Simulation summary

r2SCAN+rVV10 gives a V_O–NH complex near the a-Al₂O₃/monolayer MoS₂ interface (1.5 Å into the amorphous Al2O3 from interface 1) (remark: one site in one model; includes a wider rearrangement of the stack; a lower structure may be missing; not checked against measurements) a binding energy (positive if bound) relative to a free NH radical (Fermi level at the VBM of monolayer MoS2) of 2.10 eV, a binding energy (positive if bound) relative to a free NH radical (Fermi level at mid-gap of monolayer MoS2) of 3.83 eV and a binding energy (positive if bound) relative to a free NH radical (Fermi level at the CBM of monolayer MoS2) of 5.56 eV.
DFT-r2SCAN gives an O vacancy with added NH near the interface of amorphous SiO2 on amorphous InGaZnO4 (6.4 Å into the amorphous InGaZnO4 from interface 1) (remark: one site in one model; a nearby site is lower; a lower state of another sort isn't counted; a lower structure may be missing; the passivant doesn't stay bonded at the defect; includes a wider rearrangement of the stack; an unsure charge correction; not checked against measurements) a binding energy E_B relative to the NH radical in vacuum (electron chemical potential at the VBM of amorphous InGaZnO₄, positive means bound) of 5.70 eV.